First-principles data

Calculations on the GeSi5VW2(1 1 0) surface (I4mm) (9.0 Å film) with HSE06 yield a theoretical band gap of 0.00 eV.
Calculations on Co on the Pd site in BPd6Y2 (Fm-3m) (1 in 24) with r²SCAN yield a lattice constant a of 8.324 Å, a mean distance from the doped site to its nearest neighbour of 1.914 Å and a change in volume per atom of -1.062 %.
Calculations on PtPdNi3 (C2/m) with LDA yield a density of states within about 0.4 eV of the Fermi level of 1.580 states/eV per atom, a spin polarisation near the Fermi level of -51.06 % and a largest spin moment on one atom of 0.755 μB.
With MACE-MPA-0 (machine-learned potential), we obtain for Zn on the Al site (site 1 of 2) in ordered Sc0.25In0.25Al0.5N (Pmm2) (1 in 8) a substitution energy of 2.96 eV.
Calculations on the O6SnTi2(10-10) surface (P-31m) (13.0 Å film) with r²SCAN yield an ionization potential of 6.78 eV.
With PET-OMat-S (machine-learned potential), we obtain for MgTi (P4/nmm) a volume of 19.7 Å³ per atom.
With rVV10, we obtain for a sheet of LiCrBr4 (P2/m) (1 layer) a cleavage energy of 0.29 J/m².
With HSE06, we obtain for the MoTa2(1 1 0) surface (I4/mmm) (9.1 Å film) a density of states within about 0.2 eV of the Fermi level of 0.560 states/eV per atom.